First-principles data

| Crystal | Symmetry | System | Theory | Remark | Result |
|---|---|---|---|---|---|
| Nb5W4Co | P4/mmm | - | optB88-vdW | not the ground state; doubtful | N(E) within ~0.2 eV of EF 0.802 states/eV per atom |
| ordered SnCdSe0.5Te1.5 | Cmmm | - | HSE | - | calculated energy band gap 0.00 eV |
| GePd5 | C2/m | - | WC | doubtful: it includes the strain energy of another functional's geometry | ΔHf -0.31 eV/atom |
| C6H6Ga2F2O4 | P-1 | - | LDA | doubtful | orientationally averaged effective hole mass (harmonic average) 2.191 m0 |
| SrAuO2 | R-3m | - | HSE | - | mean atomic volume 20.0 Å^3/atom |
| ClSe2 | C2/m | - | HSE06+D3(BJ) | - | calculated smallest direct gap 1.737 eV |
| SrCa2Te3 | C2/m | C2/m order | GGA-PBEsol | - | orientationally averaged effective hole mass (harmonic average) 0.309 m0; ΔE vs. Immm order -2.784 meV/atom |
| BaPb2 | P6/mmm | - | PET-OMat-S (machine-learned potential) | - | mean atomic volume 40.5 Å^3/atom |